Relaxed structures from a DFT study of Ti on Si's site at the 90° Shockley partial in Si (Fd-3m)

They can include metastable forms and reference structures, such as a clean host or a free molecule. Learned potentials proposed many of the starting structures, and made any amorphous part.

The defect in the dipole's cell (Si575Ti), relaxed in r2SCAN:
576
Lattice="18.8433 -18.9121 -0.0004 21.0148 18.9121 -0.0003 0 0 15.3992" pbc="T T T"
Si 16.457 -12.985 0.044
Si 23.083 -12.99 0.045
Si 18.672 -12.199 0.038
Si 25.256 -12.155 0.038
Si 11.933 -9.84 0.03
Si 14.172 -9.041 -0.002
Si 9.704 -5.785 0.046
Si 30.742 3.397 0.048
Si 30.731 5.807 0.038
Si 32.957 6.676 0.044
Si 26.257 9.054 0.002
Si 28.494 9.859 0.031
Si 15.164 12.171 0.025
Si 21.752 12.211 0.035
Si 17.339 13 0.033
Si 23.968 12.998 0.046
Si 21.006 -16.15 0.098
Si 16.555 -15.346 0.084
Si 7.474 -6.654 0.05
Si 9.695 -3.369 0.067
Si 31.782 -2.843 0.077
Si 5.065 -2.747 0.106
Si 35.357 2.764 0.092
Si 8.646 2.897 0.128
Si 4.34 3.569 0.1
Si 17.243 15.352 0.076
Si 23.869 15.358 0.087
Si 19.418 16.163 0.09
Si 31.404 -0.511 0.202
Si 37.942 -0.392 0.179
Si 2.479 0.404 0.186
Si 35.683 0.406 0.221
Si 4.736 -0.392 0.257
Si 9.089 0.619 0.532
Si 11.36 0.629 1.424
Si 15.747 -0.393 1.692
Si 24.676 0.393 1.696
Si 26.393 -3.607 1.836
Si 13.149 -3.47 1.824
Si 19.899 -3.54 1.831
Si 15.45 -2.739 1.821
Si 22.134 -2.734 1.824
Si 22.411 -0.385 1.757
Si 18.01 0.396 1.757
Si 18.288 2.746 1.818
Si 24.981 2.74 1.831
Si 11.777 2.911 1.784
Si 20.526 3.549 1.832
Si 27.284 3.477 1.835
Si 13.992 3.597 1.804
Si 14.053 5.936 1.843
Si 15.293 -9.837 1.928
Si 21.942 -9.848 1.92
Si 28.518 -9.798 1.867
Si 17.525 -9.054 1.918
Si 24.137 -9.044 1.912
Si 30.728 -6.787 1.855
Si 17.558 -6.69 1.877
Si 24.153 -6.703 1.877
Si 32.902 -5.972 1.947
Si 13.085 -5.851 1.879
Si 19.79 -5.9 1.87
Si 26.356 -5.94 1.86
Si 28.579 -2.883 1.861
Si 20.633 5.909 1.869
Si 27.34 5.859 1.886
Si 16.259 6.705 1.865
Si 22.866 6.699 1.88
Si 9.685 6.798 1.862
Si 16.279 9.049 1.903
Si 22.898 9.062 1.918
Si 11.901 9.809 1.862
Si 25.13 9.846 1.93
Si 18.476 9.854 1.914
Si 17.693 -16.141 2.016
Si 19.89 -15.35 2.015
Si 13.088 -13.012 1.976
Si 19.784 -12.994 1.969
Si 15.317 -12.208 1.964
Si 21.981 -12.201 1.964
Si 10.814 -9.021 1.956
Si 10.827 -6.617 1.959
Si 6.317 -5.885 1.98
Si 32.845 -3.635 1.993
Si 6.243 -3.513 2.018
Si 34.982 -2.774 2.011
Si 8.464 -2.647 2.028
Ti 29.616 -0.601 1.96
Si 31.947 2.678 2.008
Si 5.437 2.768 2.036
Si 34.18 3.527 2.009
Si 7.567 3.66 2.041
Si 7.507 5.991 1.969
Si 29.596 6.631 1.952
Si 29.61 9.036 1.956
Si 18.439 12.209 1.954
Si 25.105 12.218 1.966
Si 20.637 13.002 1.965
Si 20.531 15.358 2.008
Si 22.729 16.152 2.019
Si 1.407 -0.4 2.104
Si 34.576 -0.437 2.144
Si 39.014 0.411 2.095
Si 5.803 0.422 2.207
Si 32.282 0.324 2.259
Si 8.085 -0.31 2.391
Si 12.377 -0.302 3.42
Si 27.819 0.369 3.459
Si 14.671 0.407 3.593
Si 29.634 -3.796 3.747
Si 25.389 -2.748 3.749
Si 12.025 -2.644 3.741
Si 19.083 -0.398 3.69
Si 25.614 -0.397 3.662
Si 21.339 0.408 3.695
Si 14.999 2.751 3.721
Si 17.222 3.54 3.746
Si 10.775 3.759 3.736
Si 18.634 -9.844 3.848
Si 25.221 -9.831 3.841
Si 20.848 -9.052 3.84
Si 27.418 -9.06 3.798
Si 14.166 -9.047 3.848
Si 14.196 -6.665 3.808
Si 20.875 -6.695 3.802
Si 27.417 -6.743 3.784
Si 29.642 -6.092 3.787
Si 16.451 -5.9 3.797
Si 23.086 -5.894 3.795
Si 16.551 -3.537 3.753
Si 23.176 -3.538 3.761
Si 18.813 -2.749 3.753
Si 28.354 2.674 3.788
Si 21.611 2.759 3.755
Si 23.874 3.546 3.758
Si 17.325 5.897 3.786
Si 23.972 5.909 3.801
Si 10.78 6.064 3.774
Si 12.999 6.742 3.772
Si 19.54 6.699 3.798
Si 26.226 6.677 3.815
Si 12.999 9.062 3.791
Si 19.57 9.058 3.835
Si 15.195 9.841 3.829
Si 21.786 9.85 3.847
Si 21.005 -16.153 3.947
Si 16.55 -15.351 3.932
Si 16.452 -12.991 3.894
Si 23.08 -12.995 3.895
Si 18.668 -12.204 3.888
Si 25.253 -12.163 3.889
Si 11.927 -9.847 3.88
Si 7.474 -6.654 3.9
Si 9.705 -5.785 3.896
Si 9.696 -3.369 3.917
Si 31.759 -2.906 3.938
Si 35.351 2.757 3.941
Si 30.703 3.38 3.906
Si 4.338 3.566 3.95
Si 30.708 5.798 3.891
Si 32.942 6.665 3.896
Si 26.255 9.058 3.852
Si 28.494 9.859 3.881
Si 15.16 12.178 3.868
Si 21.752 12.211 3.885
Si 17.336 13.002 3.883
Si 23.968 12.998 3.896
Si 17.238 15.354 3.934
Si 23.869 15.358 3.937
Si 19.414 16.162 3.938
Si 5.065 -2.748 3.955
Si 37.919 -0.395 4.01
Si 2.477 0.402 4.035
Si 8.649 2.897 3.978
Si 4.736 -0.392 4.107
Si 35.644 0.395 4.052
Si 31.27 -0.626 4.292
Si 9.093 0.619 4.382
Si 28.975 -0.617 5.222
Si 11.363 0.63 5.275
Si 15.746 -0.393 5.545
Si 28.636 -2.907 5.631
Si 22.37 -0.385 5.64
Si 18.008 0.396 5.611
Si 24.609 0.415 5.609
Si 11.778 2.911 5.635
Si 28.519 -9.803 5.72
Si 30.737 -6.803 5.723
Si 17.555 -6.692 5.728
Si 24.157 -6.698 5.723
Si 13.084 -5.851 5.729
Si 19.786 -5.902 5.723
Si 26.363 -5.932 5.702
Si 26.421 -3.594 5.666
Si 13.149 -3.47 5.675
Si 19.89 -3.542 5.687
Si 15.45 -2.739 5.672
Si 22.121 -2.737 5.685
Si 18.287 2.745 5.669
Si 24.959 2.758 5.691
Si 20.524 3.55 5.684
Si 27.255 3.512 5.713
Si 13.993 3.597 5.654
Si 14.054 5.936 5.694
Si 20.632 5.909 5.72
Si 27.329 5.884 5.749
Si 16.26 6.705 5.715
Si 22.865 6.699 5.731
Si 9.686 6.794 5.713
Si 11.904 9.797 5.722
Si 13.087 -13.015 5.825
Si 19.783 -12.995 5.818
Si 15.315 -12.209 5.812
Si 21.981 -12.2 5.813
Si 15.291 -9.838 5.778
Si 21.943 -9.846 5.77
Si 17.523 -9.055 5.768
Si 10.813 -9.021 5.807
Si 24.139 -9.041 5.761
Si 10.826 -6.617 5.809
Si 32.91 -5.979 5.801
Si 6.317 -5.885 5.83
Si 7.507 5.99 5.819
Si 29.592 6.635 5.809
Si 29.609 9.039 5.808
Si 16.279 9.051 5.75
Si 22.898 9.063 5.768
Si 25.129 9.848 5.782
Si 18.477 9.853 5.764
Si 18.438 12.208 5.803
Si 25.106 12.218 5.815
Si 20.636 13.002 5.814
Si 17.69 -16.143 5.863
Si 19.889 -15.35 5.863
Si 32.85 -3.645 5.864
Si 6.245 -3.513 5.867
Si 34.979 -2.758 5.865
Si 8.466 -2.648 5.878
Si 1.398 -0.402 5.947
Si 38.997 0.407 5.932
Si 31.945 2.671 5.854
Si 5.438 2.768 5.885
Si 34.173 3.525 5.854
Si 7.567 3.659 5.89
Si 20.531 15.359 5.856
Si 22.728 16.151 5.868
Si 34.583 -0.414 6.006
Si 5.808 0.421 6.053
Si 8.087 -0.31 6.239
Si 32.289 0.325 6.161
Si 12.378 -0.302 7.272
Si 28.048 0.317 7.282
Si 14.674 0.408 7.447
Si 25.751 -0.397 7.464
Si 27.421 -9.051 7.646
Si 27.421 -6.732 7.63
Si 29.638 -6.05 7.626
Si 16.45 -5.9 7.648
Si 23.096 -5.887 7.643
Si 29.641 -3.744 7.586
Si 16.549 -3.537 7.606
Si 23.201 -3.531 7.606
Si 18.808 -2.749 7.609
Si 25.424 -2.741 7.585
Si 12.026 -2.643 7.592
Si 19.07 -0.397 7.553
Si 21.318 0.412 7.57
Si 28.395 2.659 7.605
Si 15 2.752 7.573
Si 21.604 2.762 7.612
Si 17.224 3.54 7.599
Si 23.865 3.554 7.621
Si 10.774 3.757 7.586
Si 17.325 5.897 7.636
Si 10.78 6.062 7.626
Si 12.999 6.736 7.626
Si 13.002 9.055 7.648
Si 16.454 -12.987 7.742
Si 23.082 -12.992 7.744
Si 18.67 -12.201 7.737
Si 25.255 -12.159 7.738
Si 11.929 -9.845 7.73
Si 18.637 -9.841 7.697
Si 25.224 -9.826 7.69
Si 14.168 -9.045 7.698
Si 20.851 -9.048 7.69
Si 14.196 -6.664 7.659
Si 20.882 -6.69 7.651
Si 9.705 -5.784 7.746
Si 30.717 5.802 7.742
Si 23.968 5.916 7.658
Si 19.541 6.697 7.65
Si 26.22 6.688 7.677
Si 32.948 6.668 7.745
Si 19.571 9.056 7.685
Si 26.252 9.065 7.708
Si 15.197 9.837 7.68
Si 21.787 9.848 7.699
Si 28.493 9.862 7.732
Si 15.166 12.172 7.722
Si 21.753 12.209 7.734
Si 17.339 13.003 7.733
Si 23.969 12.995 7.746
Si 21.007 -16.152 7.794
Si 16.552 -15.347 7.78
Si 7.474 -6.652 7.75
Si 9.695 -3.368 7.767
Si 31.771 -2.887 7.803
Si 5.066 -2.749 7.803
Si 35.354 2.76 7.789
Si 8.647 2.897 7.828
Si 30.725 3.386 7.756
Si 4.34 3.568 7.798
Si 17.239 15.356 7.781
Si 23.87 15.356 7.785
Si 19.416 16.162 7.787
Si 37.929 -0.393 7.864
Si 2.482 0.403 7.874
Si 35.663 0.4 7.911
Si 4.738 -0.393 7.95
Si 31.316 -0.609 8.176
Si 9.09 0.619 8.232
Si 29.068 -0.616 9.137
Si 11.359 0.629 9.125
Si 15.747 -0.393 9.402
Si 24.695 0.403 9.427
Si 26.434 -3.584 9.516
Si 13.149 -3.47 9.526
Si 19.903 -3.538 9.535
Si 28.65 -2.897 9.494
Si 15.449 -2.738 9.525
Si 22.141 -2.734 9.529
Si 22.427 -0.385 9.472
Si 18.01 0.396 9.475
Si 18.288 2.746 9.524
Si 24.978 2.75 9.534
Si 11.776 2.911 9.486
Si 20.526 3.549 9.544
Si 27.278 3.481 9.545
Si 13.991 3.598 9.507
Si 14.053 5.936 9.548
Si 15.295 -9.834 9.627
Si 21.947 -9.842 9.619
Si 28.519 -9.797 9.569
Si 17.527 -9.051 9.617
Si 24.143 -9.036 9.61
Si 30.734 -6.783 9.563
Si 17.56 -6.688 9.577
Si 24.164 -6.692 9.572
Si 13.084 -5.85 9.579
Si 19.793 -5.898 9.572
Si 26.37 -5.923 9.551
Si 20.633 5.908 9.575
Si 27.34 5.862 9.589
Si 16.259 6.705 9.565
Si 22.867 6.698 9.59
Si 9.685 6.799 9.562
Si 16.28 9.049 9.601
Si 22.898 9.062 9.623
Si 11.902 9.813 9.567
Si 25.13 9.846 9.64
Si 18.477 9.853 9.613
Si 17.698 -16.138 9.71
Si 19.894 -15.346 9.711
Si 13.093 -13.01 9.674
Si 19.788 -12.991 9.667
Si 15.32 -12.204 9.662
Si 21.985 -12.196 9.662
Si 10.814 -9.02 9.656
Si 10.827 -6.616 9.659
Si 32.915 -5.981 9.652
Si 6.316 -5.885 9.681
Si 32.859 -3.65 9.713
Si 6.243 -3.512 9.717
Si 34.988 -2.757 9.715
Si 8.464 -2.647 9.728
Si 31.962 2.664 9.709
Si 5.436 2.769 9.735
Si 34.182 3.53 9.703
Si 7.566 3.66 9.74
Si 7.507 5.992 9.669
Si 29.596 6.635 9.656
Si 29.609 9.039 9.657
Si 18.441 12.207 9.651
Si 25.105 12.217 9.67
Si 20.639 13.001 9.663
Si 20.535 15.357 9.703
Si 22.732 16.151 9.715
Si 1.417 -0.399 9.789
Si 39.03 0.414 9.77
Si 34.62 -0.409 9.87
Si 5.801 0.421 9.904
Si 32.336 0.32 10.031
Si 8.082 -0.31 10.09
Si 12.372 -0.303 11.121
Si 28.08 0.31 11.162
Si 25.783 -0.395 11.327
Si 14.665 0.407 11.296
Si 29.652 -3.739 11.45
Si 25.435 -2.736 11.437
Si 12.023 -2.644 11.442
Si 19.107 -0.398 11.402
Si 21.378 0.402 11.419
Si 14.998 2.75 11.423
Si 17.22 3.542 11.449
Si 10.773 3.76 11.436
Si 18.642 -9.836 11.547
Si 25.226 -9.823 11.54
Si 14.171 -9.042 11.548
Si 20.856 -9.044 11.539
Si 27.422 -9.046 11.496
Si 14.2 -6.662 11.508
Si 20.888 -6.686 11.501
Si 27.425 -6.726 11.48
Si 29.643 -6.044 11.478
Si 16.455 -5.897 11.497
Si 23.102 -5.882 11.493
Si 16.557 -3.535 11.454
Si 23.211 -3.526 11.457
Si 18.821 -2.747 11.457
Si 28.409 2.653 11.459
Si 21.623 2.756 11.462
Si 23.889 3.534 11.476
Si 17.324 5.899 11.487
Si 23.979 5.9 11.509
Si 10.778 6.065 11.476
Si 12.996 6.748 11.476
Si 19.539 6.7 11.5
Si 26.236 6.658 11.53
Si 12.996 9.071 11.498
Si 19.57 9.059 11.536
Si 15.197 9.836 11.531
Si 21.785 9.851 11.549
Si 21.005 -16.151 11.646
Si 16.565 -15.339 11.629
Si 16.462 -12.98 11.591
Si 23.082 -12.991 11.594
Si 18.676 -12.196 11.586
Si 25.255 -12.157 11.588
Si 11.932 -9.841 11.579
Si 7.473 -6.654 11.6
Si 9.704 -5.785 11.596
Si 9.693 -3.369 11.617
Si 31.786 -2.886 11.649
Si 35.371 2.77 11.635
Si 30.735 3.395 11.597
Si 4.338 3.569 11.649
Si 30.722 5.807 11.589
Si 32.953 6.673 11.594
Si 26.259 9.045 11.559
Si 28.494 9.858 11.583
Si 15.168 12.169 11.573
Si 21.752 12.212 11.585
Si 17.343 12.998 11.581
Si 23.967 13 11.597
Si 17.248 15.349 11.626
Si 23.868 15.36 11.637
Si 19.424 16.161 11.634
Si 5.065 -2.747 11.655
Si 37.981 -0.39 11.7
Si 2.475 0.403 11.732
Si 35.747 0.419 11.732
Si 8.646 2.898 11.678
Si 4.734 -0.391 11.805
Si 31.338 -0.608 12.025
Si 9.088 0.62 12.082
Si 29.103 -0.586 13.043
Si 11.357 0.63 12.975
Si 15.746 -0.394 13.242
Si 22.477 -0.388 13.341
Si 18.01 0.397 13.307
Si 24.775 0.377 13.326
Si 11.775 2.911 13.335
Si 28.518 -9.793 13.419
Si 30.726 -6.764 13.425
Si 17.564 -6.684 13.427
Si 24.168 -6.689 13.422
Si 13.085 -5.851 13.428
Si 19.797 -5.895 13.421
Si 26.373 -5.915 13.401
Si 26.444 -3.576 13.371
Si 13.149 -3.471 13.374
Si 19.911 -3.536 13.385
Si 28.658 -2.872 13.351
Si 15.45 -2.739 13.371
Si 22.151 -2.732 13.382
Si 18.289 2.746 13.369
Si 25.001 2.73 13.396
Si 27.307 3.436 13.422
Si 20.527 3.549 13.384
Si 13.99 3.598 13.354
Si 14.052 5.936 13.393
Si 20.633 5.909 13.42
Si 16.258 6.706 13.416
Si 22.867 6.697 13.432
Si 9.685 6.802 13.412
Si 11.898 9.826 13.423
Si 13.105 -12.996 13.523
Si 19.787 -12.991 13.519
Si 15.329 -12.195 13.511
Si 21.985 -12.196 13.513
Si 15.3 -9.827 13.477
Si 21.948 -9.841 13.469
Si 10.814 -9.022 13.506
Si 17.531 -9.047 13.467
Si 24.144 -9.033 13.46
Si 10.827 -6.617 13.509
Si 32.916 -5.982 13.503
Si 6.316 -5.885 13.53
Si 31.985 2.7 13.543
Si 34.201 3.549 13.549
Si 27.353 5.832 13.453
Si 7.507 5.994 13.519
Si 29.6 6.631 13.507
Si 16.279 9.05 13.453
Si 29.61 9.036 13.507
Si 22.899 9.061 13.468
Si 25.131 9.845 13.482
Si 18.476 9.854 13.464
Si 18.44 12.207 13.503
Si 25.105 12.217 13.516
Si 20.637 13.004 13.515
Si 17.694 -16.139 13.565
Si 19.892 -15.347 13.564
Si 32.862 -3.653 13.559
Si 6.242 -3.513 13.567
Si 34.994 -2.764 13.555
Si 8.463 -2.647 13.578
Si 39.013 0.412 13.643
Si 5.437 2.77 13.585
Si 7.566 3.662 13.59
Si 20.533 15.36 13.557
Si 22.73 16.154 13.569
Si 1.407 -0.398 13.654
Si 34.719 -0.405 13.666
Si 5.802 0.422 13.755
Si 32.499 0.381 13.757
Si 8.082 -0.31 13.94
Si 12.375 -0.302 14.969
Si 14.67 0.407 15.142
Si 19.086 -0.397 15.236
Si 25.92 -0.408 15.234
Si 28.347 0.187 15.241
Si 21.343 0.407 15.239
Si 27.423 -9.039 15.346
Si 27.424 -6.716 15.332
Si 29.632 -6.001 15.339
Si 16.453 -5.898 15.346
Si 23.103 -5.884 15.344
Si 29.631 -3.679 15.332
Si 16.553 -3.536 15.302
Si 23.216 -3.527 15.309
Si 18.814 -2.748 15.302
Si 25.441 -2.729 15.294
Si 12.025 -2.644 15.29
Si 28.454 2.598 15.348
Si 14.999 2.751 15.27
Si 21.616 2.758 15.304
Si 17.222 3.541 15.296
Si 23.881 3.542 15.312
Si 10.773 3.759 15.285
Si 17.325 5.898 15.335
Si 10.779 6.064 15.324
Si 12.998 6.741 15.322
Si 19.54 6.699 15.348
Si 12.999 9.061 15.34
Si 18.639 -9.839 15.397
Si 25.227 -9.82 15.39
Si 20.854 -9.046 15.389
Si 14.199 -6.662 15.358
Si 20.887 -6.687 15.351
Si 23.975 5.906 15.352
Si 26.23 6.671 15.365
Si 19.571 9.058 15.385
Si 15.196 9.837 15.382
Si 21.786 9.85 15.397
